With r²SCAN+rVV10, we obtain for the (111) surface of CoIn3 (space group P42/mnm) (no spin) a surface energy per unit area of 1.03 J m-2. With r²SCAN+rVV10, we obtain for Ga3In2Na5O10(21-2) surface (space group P-1) a surface energy per unit area of 0.88 J m-2. Calculations on Mg4Sb2O9(10-12) surface (space group P-3c1) with DFT-r2SCAN yield a surface energy per unit area of 1.36 J m-2. With r²SCAN+rVV10, we obtain for Bi2SnHg(001) surface (space group Pmmn) a surface energy per unit area of 0.46 J m-2. Calculations on zinc titanium nitride(112) surface (space group P-4m2) with DFT-r2SCAN yield a surface energy per unit area of 1.80 J m-2. Calculations on the (10-10) surface of KIrS2 (space group P-3m1) with DFT-r2SCAN yield a surface energy per unit area of 0.64 J m-2. Calculations on Ni2Zr2Sc(20-1) surface (space group C2/m) (spin polarisation off) with DFT-r2SCAN yield a surface energy per unit area of 1.67 J m-2. With DFT-r2SCAN, we obtain for the (110) surface of Y3Ni11 (space group Fm-3m) a surface energy per unit area of 1.74 J m-2. Calculations on the (130) surface of YGe2 (space group Cmcm) with DFT-r2SCAN yield a surface energy per unit area of 0.92 J m-2. With r²SCAN+rVV10, we obtain for the (110) surface of Cs2In2SiSe6 (space group I4/mcm) a surface energy per unit area of 0.26 J m-2. Calculations on the (10-1) surface of Zn3Re4Si5O6N10 (space group Pm) with DFT-PBEsol (remark: may be polar) yield a surface energy per unit area of 2.00 J m-2. With r²SCAN+rVV10, we obtain for In2Hg3Te2O12(111) surface (space group Pn-3) a surface energy per unit area of 1.22 J m-2. With DFT-r2SCAN, we obtain for AlPdCaSi2(103) surface (space group I-4m2) a surface energy per unit area of 1.06 J m-2. With DFT-r2SCAN, we obtain for Os3WZrY(10-11) surface (space group P63mc) a surface energy per unit area of 2.55 J m-2. With DFT-r2SCAN, we obtain for Cu2Pt5Si(041) surface (space group Pbam) a surface energy per unit area of 1.62 J m-2. Calculations on CaBe2N2H6F6(10-10) surface (space group P-3) with r²SCAN+rVV10 yield a surface energy per unit area of 0.62 J m-2. Calculations on Sc7PtPdBi7Sr16O48(-111) surface (space group P1) with DFT-r2SCAN (remark: may be polar) yield a surface energy per unit area of 1.30 J m-2. Calculations on Pd5TiTe(001) surface (space group P4/mmm) with DFT-r2SCAN yield a surface energy per unit area of 0.21 J m-2. Calculations on the (10-13) surface of CoRuP2 (space group P63/mmc) (no spin) with DFT-r2SCAN (remark: perhaps lowered by a distortion) yield a surface energy per unit area of 0.97 J m-2. Calculations on Ta2Sn2O7(111) surface (space group Fd-3m) with r²SCAN+rVV10 (remark: may be polar) yield a surface energy per unit area of 1.46 J m-2. Calculations on Sr3AsI3(310) surface (space group I4132) with DFT-r2SCAN yield a surface energy per unit area of 0.29 J m-2. With DFT-r2SCAN, we obtain for ZnTa5(010) surface (space group Cmmm) a surface energy per unit area of 2.52 J m-2. With DFT-r2SCAN, we obtain for IrTh(111) surface (space group Cmcm) a surface energy per unit area of 1.25 J m-2. With r²SCAN+rVV10, we obtain for Al2Ir4Nb3Sb3(211) surface (space group P-43m) (remark: may be polar) a surface energy per unit area of 2.23 J m-2. Calculations on BiNaTeS(10-17) surface (space group R3m) with r²SCAN+rVV10 yield a surface energy per unit area of 0.45 J m-2. With r²SCAN+U+rVV10, we obtain for the (001) surface of NaNi2CoO6 (space group Cm) (no spin) a surface energy per unit area of 0.58 J m-2. With DFT-r2SCAN, we obtain for Na3KSiO4(110) surface (space group P-1) a surface energy per unit area of 0.63 J m-2. With DFT-r2SCAN, we obtain for the (10-14) surface of K2HF (space group R-3m) a surface energy per unit area of 0.19 J m-2. Calculations on V5Tl3O14(3-1-21) surface (space group P31m) with r²SCAN+U+rVV10 yield a surface energy per unit area of 0.64 J m-2. With DFT-r2SCAN, we obtain for InSc3Bi4O16(110) surface (space group P2) a surface energy per unit area of 1.33 J m-2. With DFT-r2SCAN, we obtain for Ga8Pd3Tb3(132) surface (space group Imm2) a surface energy per unit area of 1.12 J m-2. Calculations on NiAs-type nickel(II) telluride(10-11) surface (spin polarisation off) with DFT-r2SCAN yield a surface energy per unit area of 0.25 J m-2.